| crystal | case | theory | remark | E(+1/0) − E_V in terms of the 4H-SiC valence band edge [eV] | E(0/-1) − E_V in terms of the 4H-SiC valence band edge [eV] |
|---|---|---|---|---|---|
| La on Si's site with added H near the interface of nitrided SiO2 on the polar faces of 4H-SiC | 2.9 Å into the 4H-SiC from interface 1, the Si face, (0001), of 4H-SiC against nitrided SiO2 | TASK | one site in one model; not checked against measurements | 0.48 | 2.11 |